Simulation summary

α-gallium oxide, substitutional nitrogen on the oxygen site (NO), 1E20 defects/cm3 of charge +5, N shifted off its lattice site (interstitial-like, adjacent vacancy), no phonon scattering by carriers, direction-averaged / r²SCAN + T-matrix and Boltzmann transport (remark: this method missed its lab check on dopants that give free carriers; the defect's scattering is probably a little low) / lattice thermal conductivity at 300 K with a boundary scattering length of 20 nm 4.35 W/m-K / lattice thermal conductivity at 300 K with a boundary scattering length of 100 nm 5.92 W/m-K / lattice thermal conductivity at 300 K with a boundary scattering length of 1000 nm 8.37 W/m-K
a Si dangling bond (backed by three O) near the interface of SiO2 on Si0.5Ge0.5(001) strained to Si, 3.6 Å into the amorphous SiO2 from interface 2, total charge 0, reaction: Si-H + H′2 → Si-H′ + HH′ / r²SCAN+rVV10 + transition-state theory with a kT/h prefactor (remark: one path at one site in one model; an end point may not be fully relaxed; the same calculation in HSE06 missed its lab check) / log10(k_forward [s⁻¹]), ZPE included, at 125 °C -16.5 / log10(k_forward [s⁻¹]), ZPE included, at 400 °C -4.3
coherent, periodic (001) multilayer of perovskite-phase BaTiO3 and BaSnO3, 2 and 2 cation planes in turn, stress-free, space group Amm2, pseudocubic axes a ≤ b, single domain at 0 K and fixed strain / r²SCAN+rVV10 with PBEsol's Born charges and ε∞ (remark: this method missed its lab check) / lowest principal static dielectric constant 19.1 / intermediate principal static dielectric constant 25.3 / highest principal value of the static permittivity tensor 28.3
c-indium oxide, substitutional mercury on the indium site (HgIn), on In bonded to 6 O at 2.19 Å on average, magnetization 1 μB per cell at charge 0 and 0 μB per cell at charge -1 / HISS (remark: such values missed their lab check) / Franck–Condon energy EFC in final charge state 0, from the ground-state geometry of initial charge state -1 0.90 eV / electron–phonon coupling strength (Huang–Rhys factor) in charge state 0, from the geometry of charge state -1 21 / effective phonon frequency ħΩ for charge state 0 in the 0/-1 configuration coordinate diagram 38 meV / Franck–Condon energy EFC in final charge state -1, from the ground-state geometry of initial charge state 0 1.05 eV / electron–phonon coupling strength (Huang–Rhys factor) in charge state -1, from the geometry of charge state 0 26 / effective phonon frequency ħΩ for charge state -1 in the 0/-1 configuration coordinate diagram 36 meV